Simulation summary

Q: What does r²SCAN+rVV10 give for Mg,Nb co-doped antipolar orthorhombic Pbca ZrO₂ with 3.12% Mg and 6.25% Nb on the cation sites (zero external stress, random alloy modelled by one Zr₂₉Nb₂MgO₆₄ SQS)?
A: The average AIM (Bader) charge of Nb is 2.88 e, the average AIM (Bader) charge of Zr is 2.69 e, the average AIM (Bader) charge of Mg is 1.78 e and the average AIM (Bader) charge of O is -1.34 e.

Q: What does r²SCAN+rVV10 give for P21/c HfO₂ with 6.25% of the cations replaced by Ca and 12.5% by Nb (zero external stress, random alloy modelled by one Hf₂₆Nb₄Ca₂O₆₄ SQS)?
A: The average AIM (Bader) charge of Nb is 2.87 e, the average AIM (Bader) charge of Hf is 2.72 e, the average AIM (Bader) charge of Ca is 1.58 e and the average AIM (Bader) charge of O is -1.33 e.